Calculated properties

At the rev-vdW-DF2 level, adsorbed SiH3Cl on Si-terminated tetragonal WSi2(112) shows an adsorption-induced change in zero-point energy of 0.02 eV, a q_ads (Bader) of -0.02 e, a work function change upon adsorption at one adsorbate per 1.24 nm² of -0.17 eV and a wavenumber of the stiffest harmonic adsorbate mode of 2195 cm^-1.
According to rev-vdW-DF2, O2 adsorbed on Si-terminated tetragonal MoSi2(112) (remark: the surface itself rearranges; some starts fell apart, so it may be short-lived) has an adsorption-induced change in zero-point energy of 0.04 eV, a q_ads (Bader) of -1.62 e, a work function change upon adsorption at one adsorbate per 1.24 nm² of 0.48 eV and a wavenumber of the stiffest harmonic adsorbate mode of 593 cm^-1.
According to rev-vdW-DF2, HiPr-amd adsorbed on Co(0001) (HiPr-amd: N,N'-diisopropylacetamidine) has an adsorption-induced change in zero-point energy of 0 eV, a q_ads (Bader) of -0.43 e, a work function change upon adsorption at one adsorbate per 1.33 nm² of -1.24 eV and a wavenumber of the stiffest harmonic adsorbate mode of 3291 cm^-1.
At the rev-vdW-DF2 level, Al(EtCp)I2 adsorbed on Al/Ir-terminated IrAl(110) shows an adsorption-induced change in zero-point energy of -0.02 eV, a q_ads (Bader) of -0.13 e, a work function change upon adsorption at one adsorbate per 1.79 nm² of -0.26 eV and a wavenumber of the stiffest harmonic adsorbate mode of 3057 cm^-1.